Experiment gives unstrained Si3N4 (β, P63/m) a = 7.608, c = 2.911 Å and a density of 3200 kg/m³. At the PBEsol level, beta-Si3N4 [P63/m] (-2.4% uniaxial strain along [0001]) shows a length of lattice vector a of 7.661 Å, a lattice constant c of 2.841 Å, a ρ_calc of 3.227 g/cm³, an average distance from each atom to its closest neighbor of 1.725 Å, a shortest N nearest-neighbour distance of 1.724 Å and a longest center-to-vertex distance in the N coordination polyhedron of 1.739 Å. According to r2SCAN-L, CoCu [No. 51] (under an applied pressure of 20 GPa) has a calculated energy band gap of 0.00 eV. At the PBEsol level, Fe2Co2Ni5 [No. 12] shows a net magnetic moment μ of 1.28 μB per atom. According to rev-vdW-DF2, Lu3ZrAs4 [No. 65] has a D(E) averaged from about 0.2 eV below to about 0.2 eV above E_F of 0.246 states/eV per atom.